Simulation summary

Ga2CrAlO6 [R3] was studied in DFT (PBEsol) (remark: doubtful), where its hole mass (harmonic mean over directions) equals 4.108 m_e.

Cu3VSTe3 [R3m] was studied in SCAN, where its hole mass (harmonic mean over directions) equals 0.355 m_e.

SrSiAs$_2$O$_8$ [C2/m] was studied in DFT (PBEsol) (remark: doubtful), where its hole mass (harmonic mean over directions) equals 1.971 m_e.

Within r2SCAN+D3(BJ), Ga$_3$SeS$_2$ [Cm] is found to have a hole mass (harmonic mean over directions) of 0.419 m_e.

HgCd$_4$S$_5$ [Imm2] was studied in TASK, where its hole mass (harmonic mean over directions) equals 0.456 m_e.

Within DFT (PBEsol), Cd2SnSe4 [I-4] is found to have a hole mass (harmonic mean over directions) of 0.197 m_e.

Within DFT (PBEsol), Zn$_2$Hg$_3$S$_5$ [Cm] (remark: doubtful: the gap is so narrow that the bands may be inverted) is found to have a hole mass (harmonic mean over directions) of 0.107 m_e.

Within MS1, TaInO$_3$ [C2/m] (remark: doubtful) is found to have a hole mass (harmonic mean over directions) of 1.636 m_e.

A 2D sheet of Ga$_3$InTe$_2$Se$_2$ [Cm] (1L) was studied in rev-vdW-DF2, where its hole mass (harmonic mean over directions) equals 0.205 m_e.

AlPSiS [P3m1] was studied in rVV10, where its hole mass (harmonic mean over directions) equals 0.466 m_e, its shear modulus (Hill average) equals 21.82 GPa, its Young's modulus (Hill average) equals 54.91 GPa, its elastic constant C11 equals 135.6 GPa and its elastic constant C12 equals 30.47 GPa.

Within DFT (PBEsol), Sr$_4$TeS$_3$ [Pm-3m] is found to have a hole mass (harmonic mean over directions) of 0.402 m_e, a shear modulus (Hill average) of 29.95 GPa, a Young's modulus (Hill average) of 74.01 GPa, a highest zone-centre vibration of the computed cell of 194.6 cm⁻¹, an energy of mixing from SrTe and SrS in the Fm-3m structure of 84.31 meV/atom and a Poisson's ratio (Hill average) of 0.235.

TiZr$_2$S$_6$ [C2/m] was studied in r2SCAN meta-GGA, where its hole mass (harmonic mean over directions) equals 0.344 m_e.

Within SCAN, CdPb$_3$SSe$_3$ [Imm2] is found to have a hole mass (harmonic mean over directions) of 0.231 m_e.

ZnLi$_2$GeO$_4$ [Pmn2$_1$] was studied in r2SCAN+rVV10, where its hole mass (harmonic mean over directions) equals 1.373 m_e.

Cu2SnCl6 [R3] was studied in rVV10, where its hole mass (harmonic mean over directions) equals 3.232 m_e, its shear modulus (Hill average) equals 8.48 GPa, its Young's modulus (Hill average) equals 22.40 GPa, its elastic constant C11 equals 43.70 GPa and its elastic constant C12 equals 20.40 GPa.

SnTiZr$_2$O$_8$ [C222] was studied in v2-sregTM (remark: doubtful), where its hole mass (harmonic mean over directions) equals 6.161 m_e.

Within DFT-LDA, a 2D sheet of Mo$_5$S$_3$Se$_7$ [Cm] (1L) is found to have a hole mass (harmonic mean over directions) of 0.603 m_e.

Within vdW-DF-C09, MnLiNaBr$_4$ [I-4] is found to have a hole mass (harmonic mean over directions) of 2.402 m_e and a largest spin moment on one atom of 4.457 μB.

TiInCu$_3$Se$_4$ [P-43m] was studied in DFT-LDA (remark: doubtful), where its hole mass (harmonic mean over directions) equals 3.425 m_e.

Within r2SCAN meta-GGA, Sn$_2$CaTe$_3$ [Immm] is found to have a hole mass (harmonic mean over directions) of 0.126 m_e.

Ge$_4$Se$_5$O$_3$ [P1] was studied in r2SCAN meta-GGA (remark: doubtful), where its hole mass (harmonic mean over directions) equals 0.901 m_e.

MnSrF$_6$ [R-3m] was studied in r2SCAN meta-GGA, where its hole mass (harmonic mean over directions) equals 4.260 m_e and its largest spin moment on one atom equals 2.565 μB.

MgAgCl3 [P21/m] was studied in r2SCAN meta-GGA (remark: doubtful), where its hole mass (harmonic mean over directions) equals 2.093 m_e.

Pb$_2$Ca$_2$SbBiS [I4mm] was studied in r2SCAN meta-GGA, where its hole mass (harmonic mean over directions) equals 0.406 m_e.

Mg7HgS2Te6 [Pm] was studied in DFT-LDA, where its hole mass (harmonic mean over directions) equals 0.382 m_e.

Within r2SCAN+SOC, La5YC3Se3 [Cm] (remark: doubtful) is found to have a hole mass (harmonic mean over directions) of 0.936 m_e.

Within rVV10, a 2D sheet of aluminium trichloride [R-3] (4 layers) (remark: doubtful) is found to have a hole mass (harmonic mean over directions) of 2.163 m_e.

Ba$_2$SO$_5$ [C2] was studied in r2SCAN meta-GGA, where its hole mass (harmonic mean over directions) equals 2.053 m_e.

AgLi$_3$F$_4$ [Pm-3m] was studied in WC (remark: doubtful), where its hole mass (harmonic mean over directions) equals 0.992 m_e.

A sheet of SbSeCl [R-3m] (1 layer) was studied in PBEsol+D3(BJ), where its hole mass (harmonic mean over directions) equals 0.917 m_e.

YInSe3 [R3c] was studied in DFT (PBEsol), where its hole mass (harmonic mean over directions) equals 0.619 m_e, its shear modulus (Hill average) equals 15.27 GPa, its Young's modulus (Hill average) equals 42.36 GPa, its elastic constant C11 equals 91.78 GPa and its elastic constant C12 equals 60.56 GPa.

Within DFT (PBEsol), Al$_3$Co$_3$Nb$_2$TaLi$_3$ [Imm2] (remark: doubtful) is found to have a hole mass (harmonic mean over directions) of 0.386 m_e.